DFT results

Formula & Space group & System & Theory & Volume [Å³ per atom] \\
\hline
Ba$_{2}$Ga$_{3}$Si & P-6m2 & - & AM05 & 27 \\
Zr3Te2Se & R32 & - & r²SCAN+rVV10 & 23 \\
ordered Hg$_{0.8}$Cd$_{0.2}$Se$_{0.8}$Te$_{0.2}$ & Imm2 & - & Stillinger-Weber (force field) & 29 \\
GeSi4 & I-4m2 & at 0.5 GPa & PBEsol & 20 \\
ThCr2Si2-type SrCo$_{2}$Si$_{2}$ & - & - & PET-OMat-S (machine-learned potential) & 17 \\
CoNiAu2Sn8 & I4/mmm & - & MACE-MPA-0 (machine-learned potential) & 23 \\
ScNi$_{4}$Al & Cmmm & - & MACE-MPA-0 (machine-learned potential) & 13 \\
BaCu$_{2}$ & P6/mmm & - & PBEsol & 23 \\
NaSr$_{2}$LaS$_{4}$ & P2/m & - & PBEsol+D3 & 25 \\
ordered ZnGe$_{0.5}$Si$_{0.5}$N$_{2}$ & I-4 & - & PET-MAD-S 1.6 (machine-learned potential) & 11 \\
ZnTiO$_{3}$ (zinc metatitanate) & P-1 & - & r2SCAN & 14 \\
ordered Ga$_{0.5}$Al$_{0.5}$As$_{0.5}$P$_{0.25}$Sb$_{0.25}$ & P2 & - & PBEsol & 24 \\